When the reaction Ru(EtCp)(dmpd) → Ru(dmpd)* + EtCp* (Ru(EtCp)(dmpd) = (2,4-dimethylpentadienyl)(ethylcyclopentadienyl)ruthenium) at a full inhibitor layer of pyridine (bound by pyridine → C5H4N* + ½ H2; 4.5 per nm²), less one molecule per cell, on bare TiN(100) (1.78 nm² cell) is calculated with rev-vdW-DF2//r2SCAN+rVV10 (remark: not checked against measurements; from a constrained structure, not a true saddle; its electronic state is in doubt), the ETS − EIS, with the adsorbed state as initial state (IS) is 6.50 eV.
When the reaction HfCp2Me2 → Hf(C5H5)Me2* + C5H5* (HfCp2Me2 = bis(cyclopentadienyl)dimethylhafnium) on bare Pt(111) slab (10 Pa gas pressure, 1.07 nm² cell) is calculated with transition-state theory on optB88-vdW//r2SCAN+rVV10 (remark: r2SCAN+rVV10 missed its lab check on sticking probabilities; a higher saddle may lie on the way; a lower, reacted state exists; its electronic state is in doubt; the product can fall back, so it assumes a further step that takes 1 s), the log₁₀ of the net reaction rate per surface site (s⁻¹) at 150 °C, side reactions ignored is 4.1, the log₁₀ of the net reaction rate per surface site (s⁻¹) at 250 °C, side reactions ignored is 3.9, the log₁₀ of the net reaction rate per surface site (s⁻¹) at 350 °C, side reactions ignored is 1.4 and the log₁₀ of the net reaction rate per surface site (s⁻¹) at 450 °C, side reactions ignored is -0.8.
When the gas-phase dissociative ionization e⁻ + CuClBr → CuCl + Br⁺ + 2 e⁻ is calculated with PBE0-D3(BJ)//ωB97X-D3(BJ) (remark: not checked against measurements; the double hybrid and the other functionals disagree), the thermochemical onset at 0 K is 14.08 eV.
We ran RPBE-D3//r2SCAN+rVV10 on SiHCl3 adsorbed on Ge(100)-(2×1), with one H on each dimer atom (coverage 0.78 per nm², intact) (remark: not checked against measurements) and found that its Ead (negative values indicate attraction to the surface) is -0.29 eV.
We ran DFT (PBEsol) on ZrO2 (polar orthorhombic Pca2₁) doped with Al on 6.25% of the cation sublattice and charge-balanced by vacancies on 1.56% of O sites (0 GPa, Zr30Al2O63 quasirandom supercell, single configuration) (remark: not checked against measurements) and found that its mean high-frequency relative permittivity is 5.39.
When the reaction 1/2 [Cu(iPr-amd)]2(g) + 7/2 [Al(CH3)2Cl]2(g) + 7/2 H2(g) → CuAl2(s) + Al(iPr-amd)(CH3)2(g) + 4 Al(CH3)3(g) + 7 HCl(g) (iPr-amd: N,N'-diisopropylacetamidinate) is calculated with r2SCAN+rVV10//rev-vdW-DF2 (remark: this method missed its lab check, putting depositions too far uphill), the reaction energy (electronic) is 10.93 eV, the ΔG at 200 °C with each gas at 1 bar is 7.01 eV, the ΔG at 300 °C with each gas at 1 bar is 6.24 eV and the ΔG at 400 °C with each gas at 1 bar is 5.49 eV.
When the reaction Al(N(CH3)2)(CH3)2* → Al(N(CH3)2)(CH3)* + CH3* on Mo(321) is calculated with harmonic transition-state theory on RPBE//rev-vdW-DF2, the 200 °C forward rate constant, log10(k/s⁻¹) is 13.0, the 300 °C forward rate constant, log10(k/s⁻¹) is 13.0, the 400 °C forward rate constant, log10(k/s⁻¹) is 13.1, the lg(k_rev/s⁻¹) at 300 °C, site-normalised, unit coverages is 5.7 and the log₁₀ of the surface reaction probability per collision from the gas phase at 300 °C is 0.0.
When the reaction N-H* + SiHCl3 → N-SiHCl2* + HCl on a-Si3N4 with 4.3 NH2/nm² and 4.3 NH/nm² (1.16 nm² of surface per supercell) is calculated with r2SCAN+rVV10 (remark: this method missed its lab check on barriers; its edge-sharing tetrahedra may be unusually reactive; one patch of a glass that a learned potential made; the slab has a lower form), the saddle-point energy relative to the isolated reactants is -0.39 eV.